Calculations on the (010) surface of Ba2Au2Sn [Immm] (6.4 Å film) with HSE06 yield an IP of 3.00 eV. With r2SCAN, we obtain for the (100) surface of Sr2CuWO6 [I4/m] (10.7 Å film) an IP of 5.46 eV. With HSE06, we obtain for the (010) surface of Ba₂SrAl₂As₄ [No. 12] (8.3-Å-thick slab) an IP of 3.44 eV. With SCAN, we obtain for a 2D sheet of AuGaTe₂ [No. 72] (number of layers: 1) an IP of 5.36 eV. With optPBE-vdW, we obtain for a thin (100)-oriented layer of Sr₂NiO₃Cl (approximately 8 Å thick) an IP of 4.85 eV. Calculations on the (100) surface of AgPb₂ClBr₄ [No. 12] (5.9-Å-thick slab) with HSE06 yield an IP of 6.48 eV. With HSE12, we obtain for the (100) surface of InAlAsSb [Pmn21] (15.1 Å film) an IP of 5.43 eV. Calculations on the (11-20) surface of AlGeO₃ [No. 162] (9.7-Å-thick slab) with mTASK yield an IP of 7.60 eV. Calculations on the (001) surface of BaCuAs [No. 198] (13.2-Å-thick slab) with HSE06 yield an IP of 3.17 eV. Calculations on the (010) surface of PbCdOCl₂ [No. 14] (18.1-Å-thick slab) with HSEsol yield an IP of 7.85 eV. With r²SCAN+SOC, we obtain for a 2D sheet of In₂TeS [No. 160] (3L) (remark: doubtful) an IP of 5.63 eV. With TASK, we obtain for a 2D sheet of Bi₂S₂Se [No. 166] (2L) an IP of 6.60 eV. With HSEsol, we obtain for the (11-20) surface of B8 BaO (11.2-Å-thick slab) an IP of 2.76 eV. Measurements on BaO (Fm-3m) find an ionisation energy of 5 eV (photoemission threshold). With HISS, we obtain for the (11-20) surface of SnGe4SSe4 [R3m] (5.9 Å film) an IP of 5.49 eV. Calculations on S substituting for Se (SSe) (3-fold site) in a sheet of Bi₂Sb₂Se₃Te₃ (on 1 of 6 sublattice sites) with HSE06 (remark: doubtful) yield an IP of 5.78 eV. With r2SCAN, we obtain for the (100) surface of CuInS₂ [No. 62] (19.2-Å-thick slab) an IP of 5.91 eV. Experiment gives CuInS2 (I-42d) an ionisation energy of 5.05 eV. With rVV10, we obtain for a 2D sheet of Hf₃TiS₅Se₃ [No. 8] (number of layers: 1) an IP of 5.95 eV. Calculations on the (10-10) surface of K2AgNiBr6 [R-3] (6.3 Å film) with LDA yield an IP of 6.11 eV. Calculations on the (10-11) surface of Nb₂O₃ [No. 148] (12.5-Å-thick slab) with PBEsol yield an IP of 4.49 eV. With HISS+SOC, we obtain for the (010) surface of RbC [No. 62] (7.0-Å-thick slab) an IP of 4.26 eV. With HSE06, we obtain for the (110) surface of Tl₂GeF₆ [No. 225] (6.0-Å-thick slab) an IP of 8.61 eV. Calculations on a 2D sheet of TiSn₂S₆ [No. 162] (number of layers: 1) with LDA yield an IP of 6.65 eV. Calculations on the (010) surface of BiSO₃F [No. 11] (14.2-Å-thick slab) with HLE16 yield an IP of 8.08 eV. Calculations on the (100) surface of CdZnO2 [Pna21] (8.8 Å film) with vdW-DF-cx yield an IP of 5.49 eV. Calculations on the (001) surface of SnGe [No. 51] (H-terminated 6.2 Å slab) with PBEsol yield an IP of 4.90 eV. Calculations on a 2D sheet of WSSe with LDA yield an IP of 5.61 eV. With r2SCAN, we obtain for the (11-20) surface of RbLiPbCl6 [P312] (13.2 Å film) an IP of 6.81 eV. With r²SCAN+rVV10, we obtain for a sheet of TlGeF2Br [P21/m] (1 layer) an IP of 5.98 eV. With PBEsol, we obtain for the (100) surface of Cd₃SnSe₄ [No. 121] (12.5-Å-thick slab) an IP of 5.26 eV. With r²SCAN+D4, we obtain for the (11-20) surface of BeHgS2 [R3m] (9.3 Å film) an IP of 5.92 eV. With EV93, we obtain for the (100) surface of KCeSe₄ [No. 125] (6.3-Å-thick slab) an IP of 3.75 eV. Calculations on a sheet of PtSe2 [R-3m] (2 layers) with rev-vdW-DF2 yield an IP of 5.46 eV.